Calculated properties

Formula; System; Theory; Remark; C 1s core-level binding energy (CLBE, from the surface's pre-adsorption vacuum level, aligned to one measured peak) [eV]
am-SiO2 with a surface OH concentration of 4.1 per nm²; "C atom (bonded to 3 H and N; one of 4 alike) of intact adsorbed Hf(NEtMe)4, surface coverage 0.69 nm⁻²"; r2SCAN ΔSCF on r2SCAN+rVV10 geometries; "its lab check passed, but had no case like this; one small patch, and a learned potential made the glass; the surface is metastable, as it has a lower form; at best metastable, as a reacted form is lower"; 290.85